When an YNi₃Cu₂(0001) slab in P6/mmm, no. 191 (spin-restricted) is calculated with r²SCAN, the E_surf is 1.98 J/m². We ran r2SCAN+rVV10 on a RhBi₃(110) slab in Im-3, no. 204 and found that its E_surf is 0.95 J/m². When the (1-10) surface of LiGdHg6Cd4Te4Se8 in P1 is calculated with r2SCAN+rVV10, the E_surf is 0.31 J/m². When a hexagonal Ni₂In(10-11) slab (spin-restricted) is calculated with PBEsol, the E_surf is 1.33 J/m². We ran r²SCAN on a Cu₂SiO₃(0001) slab in P6/mmm, no. 191 (remark: may be polar) and found that its E_surf is 1.21 J/m². We ran r²SCAN on the (102) surface of Mo4Si7 in P-4c2 and found that its E_surf is 1.92 J/m². We ran r2SCAN+D4 on a Nb₂S(001) slab in Fmm2, no. 42 and found that its E_surf is 1.91 J/m². We ran r2SCAN+rVV10 on a SnCl₄(23-2) slab in P2₁/c, no. 14 and found that its E_surf is 0.10 J/m². When a MgZnBeTe₃(100) slab in Cc, no. 9 is calculated with r²SCAN, the E_surf is 0.28 J/m². When a HfCoSi(210) slab in Pnma, no. 62 is calculated with r²SCAN, the E_surf is 2.28 J/m². We ran r²SCAN on an Ag₈CuMg₁₅Ga₇TiS₃₂(011) slab in P1, no. 1 and found that its E_surf is 0.58 J/m². We ran r²SCAN on a CaBAsO₅(001) slab in C2/c, no. 15 (remark: may be polar) and found that its E_surf is 1.59 J/m². We ran r²SCAN on a Tl₃PaF₈(100) slab in Pm-3m, no. 221 and found that its E_surf is 0.20 J/m². When the (101) surface of Sr3LaAl2Ta2O12 in P-4m2 is calculated with r²SCAN, the E_surf is 1.07 J/m². We ran r2SCAN+rVV10 on an Al₇Sb₂Te₈(100) slab in P1, no. 1 (remark: perhaps lowered by a distortion) and found that its E_surf is 0.56 J/m². When a Fe₁₃Ir₃(101) slab in P4/mmm, no. 123 is calculated with r²SCAN, the E_surf is 2.53 J/m². We ran r²SCAN on the (11-21) surface of ScZr7Al6 in P-6m2 and found that its E_surf is 1.91 J/m². We ran r2SCAN+U+rVV10 on a CaTiF₅(10-2) slab in C2/c, no. 15 and found that its E_surf is 0.67 J/m². When a FeNiAs(11-2) slab in Pm, no. 6 is calculated with r²SCAN, the E_surf is 0.97 J/m². When the (211) surface of ZnB2O4 in I-4 is calculated with r²SCAN, the E_surf is 1.32 J/m². When the (112) surface of HfTiAl2 in I4/mmm is calculated with r²SCAN, the E_surf is 1.73 J/m². We ran r²SCAN on a Ta₃Ga₂Si₄(031) slab in Fddd, no. 70 and found that its E_surf is 2.08 J/m². We ran r²SCAN on a ScTi₂Tc₄(11-20) slab in R-3m, no. 166 and found that its E_surf is 2.51 J/m². When a Ge₃SiO(11-21) slab in P3, no. 143 is calculated with r²SCAN (remark: may be polar), the E_surf is 1.26 J/m².